compound  space group  method  volume [Å3/atom]
Rb2AgAlAs2  #72  r²SCAN+rVV10  26.5